Computed values

## Bi2SnY6Te3 (space group C2/m, No. 12)
r²SCAN+rVV10 results
EF-referenced center of mass of the occupied Te 5p partial DOS: -4.37 eV

## SnMnS3 (space group Pnma, No. 62)
r²SCAN+rVV10 results
EF-referenced center of mass of the occupied S 3p partial DOS: -3.52 eV

## Y8Ge3BiTe4 (space group R-3m, No. 166)
r²SCAN+rVV10 results
EF-referenced center of mass of the occupied Te 5p partial DOS: -3.85 eV

## InSb2Se (space group Cm)
r²SCAN+rVV10 results
EF-referenced center of mass of the occupied Sb 5p partial DOS: -3.29 eV
Se 4p orbital occupancy per atom: 4.5
EF-referenced center of mass of the occupied Se 4p partial DOS: -3.34 eV